1. 4H-SiC (P63mc) doped with gallium to 1.3×10²¹ cm⁻³ (2.78% of the carbon sites), neutral dopant in a periodic supercell, hexagonal site with 4 Si neighbors, undoped r2SCAN lattice parameters, 3m site symmetry, without SOC: DFT (r2SCAN) (remark: not checked against measurements; another form is close in energy, and other methods may prefer it; one dopant per cell can't show mixed charge states) free-carrier-to-dopant ratio n_free/N_dop (carriers in host bands) 0.00
2. the gas-phase dissociative electron attachment e⁻ + SnH2(OH2) → SnH2⁻ + H2O: r2SCAN-D4//ωB97X-D3(BJ) (remark: not checked against measurements) thermodynamic threshold energy at 0 K -0.80 eV
3. the intrinsic stacking fault on (111) in a random fcc Cu0.917Ti0.083 alloy, without segregation: RPBE on r2SCAN geometries (remark: the same calculation in r2SCAN missed its lab check; a lower, probably false magnetic state was set aside) specific fault energy 29.9 mJ/m²
4. hafnium [P63/mmc], diffusion of interstitial hydrogen, tunneling neglected, fastest direction, almost isotropic, at 1 bar H2, assuming a dilute solution and no compound formation: PBEsol + harmonic transition-state theory on rescaled r2SCAN geometries and vibrations (remark: the same calculation in r2SCAN missed its lab check on activation energies; beyond the dilute limit, so only a formal value) base-10 logarithm of the permeability in atoms per meter per second at 100 °C 18.5, base-10 logarithm of the permeability in atoms per meter per second at 400 °C 18.9, base-10 logarithm of the permeability in atoms per meter per second at 800 °C 19.2
5. the reaction NH3* + F* → NH2* + HF* on Al-terminated θ-CuAl2(001): harmonic transition-state theory on rev-vdW-DF2 (remark: this method missed its lab check on barriers) log10 of the forward rate constant in s⁻¹ at 200 °C, per site at unit coverages -4.5, log10 of the forward rate constant in s⁻¹ at 300 °C, per site at unit coverages -1.6, log10 of the forward rate constant in s⁻¹ at 400 °C, per site at unit coverages 0.4, log10 of the site-normalized backward rate constant in s⁻¹ at unit coverages, 300 °C 8.3
6. the product complex of the gas-phase ligand exchange MoO2I2 + Zn(C2H5)2 → MoO2(C2H5)I + Zn(C2H5)I, singlet: ωB97X-D3(BJ) ΔS(298 K, 1 bar) relative to separated reactants -171.8 J/(mol K), overall charge on the first reactant's atoms by Hirshfeld (stockholder) partitioning -0.18 e
7. p-OSG (SiCOH) with 2 CH3 per 3 Si (cell composition Si27C18O45H54), one CO molecule, bottleneck of one cell, d(center–nearest atom) = 3.02 Å in the unperturbed host, guest–host d_min = 2.97 Å for O···H: rev-vdW-DF2 on r2SCAN+rVV10 geometries (remark: not checked against measurements; the glass is a bond-switching model; a lower path may be missing; the top is approximate, as no saddle converged) E_a for permeation (highest transition state on the easiest route through the glass vs. the free gas) -0.11 eV, diffusion barrier (highest point on the lowest-barrier path through the glass, relative to the lowest-energy site) 0.10 eV
8. gas-phase dissociative electron attachment e⁻ + TaF4(OtBu) → TaF3(OtBu) + F⁻: PBE0-D3(BJ)//ωB97X-D3(BJ) (remark: not checked against measurements) thermodynamic threshold energy at 0 K 2.73 eV
9. adsorbate-free Cu (111) facet, surface Cu atom (bonded to H and 9 Cu, and to Si of the adsorbate; 0.1 Å above the adsorbate-free surface's top heavy atom) beside the adsorbed product of the step SiH2Cl2 → SiH2Cl* + Cl*, adsorbed at an areal density of 1.14/nm²: r2SCAN+rVV10 (remark: the product may have lower forms) interatomic distance between bonded Cu and H atoms 1.74 Å, smallest bond length d(Cu–Cu) 2.48 Å, largest bond length d(Cu–Cu) 2.59 Å, r(Cu_surf–Si_ads) 2.37 Å
10. atomic N adsorbed on Si-terminated hexagonal MoSi2(10-11): optB88-vdW//rev-vdW-DF2 (remark: the same calculation in rev-vdW-DF2 missed its lab check) formation energy w.r.t. NH3(g) + H2(g) 0.21 eV
11. the gas-phase ion-pair formation e⁻ + SiH2(NH2) → SiH(NH2)⁺ + H⁻ + e⁻: B2GP-PLYP-D3(BJ)//ωB97X-D3(BJ) (remark: not checked against measurements) thermodynamic threshold energy at 0 K 10.00 eV
12. layered hexagonal (held flat) GaN with Sc on 41.7% of the cation sites, with the dopants confined to every second basal plane, stress-free, Ga28Sc20N48 cell: r2SCAN+rVV10 (remark: not checked against measurements) energy relative to the wurtzite phase 152.5 meV per formula unit
13. gaseous N,N'-dimethylacetamidine (HMe-amd), C atom (bonded to 3 H and N; the lower in binding energy of 2 such), isolated molecule: PBEsol ΔSCF on r2SCAN+rVV10 geometries E_B(C 1s) (E_vac = 0, calibrated to one experimental line) 290.87 eV, C 1s CLS relative to C coordinated to 4 H in an isolated CH4 molecule 0.03 eV
14. CCHCHC* on I-precovered Rh(111), 3.0 I nm⁻², lateral cell area: 1.01 nm²: rev-vdW-DF2 adsorbate net charge from Bader charge analysis -0.64 e, work function shift upon adsorption -0.24 eV, highest harmonic wavenumber of the adsorbate 3064 cm^-1
15. dissociation of adsorbed SiCl3OC(CH3)(CHC(CH3)(O)) into adsorbed acetylacetonate (acac) and adsorbed SiCl3 on the Ni/Si-terminated (111) surface of NiSi, acac: acetylacetonate: optB88-vdW//rev-vdW-DF2 (remark: the same calculation in rev-vdW-DF2 missed its lab check; only an estimate, as no saddle converged) TS energy vs. gas-phase reactant -1.11 eV
16. one Rh atom on free-standing pristine monolayer 1H-MoSe2, where it lands, in a periodic sheet of 81 atoms: r2SCAN+rVV10 highest occupied molecular orbital (HOMO) energy with respect to the vacuum on the atom's side of the sheet -5.02 eV, lowest unoccupied level relative to vacuum on the atom side -4.68 eV